r2SCAN+rVV10 run on Na3Tl3HgBr8 [R-3m] finished: average volume of sodium atoms by Bader partitioning = 9.6 Å^3, average volume of thallium atoms by Bader partitioning = 32.5 Å^3, average volume of mercury atoms by Bader partitioning = 21.4 Å^3, average volume of bromine atoms by Bader partitioning = 39.2 Å^3
r2SCAN run on Y2Ni2Pt5Cu [P4/mbm] finished: average volume of yttrium atoms by Bader partitioning = 13.3 Å^3, average volume of nickel atoms by Bader partitioning = 11.1 Å^3, average volume of platinum atoms by Bader partitioning = 19.9 Å^3, average volume of copper atoms by Bader partitioning = 12.6 Å^3
r2SCAN run on BaNi2Ge [R-3m] finished: average volume of barium atoms by Bader partitioning = 28.2 Å^3, average volume of nickel atoms by Bader partitioning = 16.3 Å^3, average volume of germanium atoms by Bader partitioning = 21.1 Å^3
r2SCAN run on CaLa2F8 [C2/m] finished: average volume of calcium atoms by Bader partitioning = 11.7 Å^3, average volume of lanthanum atoms by Bader partitioning = 16.9 Å^3, average volume of fluorine atoms by Bader partitioning = 12.8 Å^3
r2SCAN run on La5Cu2Zn5 [C2/m] finished: average volume of lanthanum atoms by Bader partitioning = 25.5 Å^3, average volume of copper atoms by Bader partitioning = 20.5 Å^3, average volume of zinc atoms by Bader partitioning = 25.4 Å^3
r2SCAN run on Sr2Au4In3 [Cmce] finished: average volume of strontium atoms by Bader partitioning = 19.3 Å^3, average volume of gold atoms by Bader partitioning = 28.9 Å^3, average volume of indium atoms by Bader partitioning = 21.2 Å^3
r2SCAN run on Sr3P14 [P21/c] finished: average volume of strontium atoms by Bader partitioning = 20.5 Å^3, average volume of phosphorus atoms by Bader partitioning = 24.6 Å^3
r2SCAN+rVV10 run on KTl2BiI6 [R3] finished: average volume of potassium atoms by Bader partitioning = 22.4 Å^3, average volume of thallium atoms by Bader partitioning = 35.1 Å^3, average volume of bismuth atoms by Bader partitioning = 24.5 Å^3, average volume of iodine atoms by Bader partitioning = 53.6 Å^3
r2SCAN+rVV10 run on Zr3SeCl7 [P3m1] finished: average volume of zirconium atoms by Bader partitioning = 13.7 Å^3, average volume of selenium atoms by Bader partitioning = 32.1 Å^3, average volume of chlorine atoms by Bader partitioning = 29.5 Å^3
r2SCAN run on NbRhZn [P-62m] finished: average volume of niobium atoms by Bader partitioning = 14.1 Å^3, average volume of rhodium atoms by Bader partitioning = 18.0 Å^3, average volume of zinc atoms by Bader partitioning = 13.0 Å^3
r2SCAN+rVV10 run on Cs4La3CeS8 [R-3m] finished: average volume of cesium atoms by Bader partitioning = 37.6 Å^3, average volume of lanthanum atoms by Bader partitioning = 21.7 Å^3, average volume of cerium atoms by Bader partitioning = 21.0 Å^3, average volume of sulfur atoms by Bader partitioning = 34.7 Å^3
r2SCAN run on Nb5B6 [Cmmm] finished: average volume of niobium atoms by Bader partitioning = 12.6 Å^3, average volume of boron atoms by Bader partitioning = 9.3 Å^3